Calculated properties

At the r²SCAN level, Fe5Al8 (I-43m, #217) shows an average DOS within approximately ±0.4 eV of the Fermi level of 0.340 states/eV per atom, a degree of spin polarisation around EF of -36.26 % and a maximum site-projected spin moment of 2.130 Bohr magnetons.
According to TASK, a neutral In-on-Al antisite defect in In2AlPAs2 (P-3m1, #164) (24-atom simulation cell) has an average DOS within approximately ±0.4 eV of the Fermi level of 0.373 states/eV per atom.
According to r²SCAN, a substitutional Nb impurity at the Ti site (site 2 of 3) in MgTi5Ni6 (C2/m, #12) (substitution level 1/10) has an average DOS within approximately ±0.4 eV of the Fermi level of 0.884 states/eV per atom.
At the r²SCAN level, a neutral Ga-on-Hf antisite defect in Hf2Mn3Ga (R-3m, #166) (24-atom simulation cell) shows an average DOS within approximately ±0.4 eV of the Fermi level of 0.883 states/eV per atom.
At the HSE level, a substitutional Al impurity at the B site in LaIr4B4 (P4_2/n, #86) (substitution level 1/16) shows an average DOS within approximately ±0.4 eV of the Fermi level of 0.192 states/eV per atom.
At the LDA level, a neutral Pd-on-Pt antisite defect in Sc2PtPd (Fm-3m, #225) (32-atom simulation cell) shows an average DOS within approximately ±0.4 eV of the Fermi level of 0.705 states/eV per atom.
At the r²SCAN level, CrPd5Ru3 (Imm2, #44) shows an average DOS within approximately ±0.4 eV of the Fermi level of 1.014 states/eV per atom.
According to r²SCAN+SOC, a substitutional S impurity at the As site in CdSnGePAs (P1, #1) (substitution level 1/7) has an average DOS within approximately ±0.4 eV of the Fermi level of 0.124 states/eV per atom.